Computed values

compound; space group; case; method; remark; result
(100) Ca2Au2Cu surface; #71; 6.3 Å thick film; MACE-MPA-0 (machine-learned potential); -; surface energy γ 0.75 J/m²
SrCuZn3; Cmcm; (100) surface, 6.0 Å film; HSE; doubtful: it includes the strain energy of another functional's geometry; surface energy γ 0.75 J/m²
ordered In0.25Ga0.75As; #38; -; GFN1-xTB (tight binding); -; average volume per atom 25.7 A^3/atom
(10-10) La3Pd2CuAl3 surface; #189; 6.3 Å thick film; r²SCAN; -; E_vac − EF 2.45 eV
Ti2Fe3Pt4; C2/m; -; EAM (force field); without LO-TO splitting; ω_max(Γ) 277 cm⁻¹
(0001) ScAl2Si2 surface; #164; 12.3 Å thick film; EV93; doubtful; density of states within about 0.2 eV of the Fermi energy 0.430 states/eV per atom
NbWMoS6; P3m1; -; GFN1-xTB (tight binding); -; density of states within about 0.4 eV of the Fermi energy 0.326 states/eV per atom
(11-20) TaSnSe2 surface; #194; 8.5 Å thick film; r2SCAN+SOC; doubtful; density of states within about 0.2 eV of the Fermi energy 0.325 states/eV per atom
(010) Ga4NP2As surface; #8; 7.4 Å thick film; HSE12; -; theoretical lowest direct band-gap energy E_dir 2.575 eV
AgHgSCl; #51; -; BEEF-vdW; -; "direction-averaged hole mass mh (harmonic mean) 2.004 m_e; polycrystalline shear modulus in the Voigt-Reuss-Hill approximation 4.94 GPa; Young's modulus (Voigt–Reuss–Hill average) 13.69 GPa; maximum zone-centre phonon frequency ω_max of the modelled cell 321.8 cm⁻¹; Poisson's ratio (Voigt–Reuss–Hill average) 0.387; polycrystalline P-wave velocity 2.195 km/s"
Rb2Li4SbBi; #25; -; DSH; -; "theoretical widest gap in the density of states around EF 1.430 eV; theoretical energy gap between occupied and unoccupied states 1.430 eV"
(001) Li2Cu2TiS4 surface; #121; 5.6 Å thick film; GGA-PBEsol; -; surface energy γ 0.45 J/m²
(110) ScHfRhZn surface; #99; 9.1 Å thick film; PET-OMat-S (machine-learned potential); -; surface energy γ 1.39 J/m²
InGa4As2Sb3; #8; point defect P_Sb (next to 4 Ga), site fraction 1/9; r2SCAN+D4; -; energy of substitution -0.34 eV
(100) PrZnSbO surface; #129; 6.1 Å thick film; GGA-PBEsol; -; E_vac − EF 3.18 eV
platinum (Pt); -; point defect Pb_Pt, site fraction 1/27; HSE; -; density of states within about 0.4 eV of the Fermi energy 1.095 states/eV per atom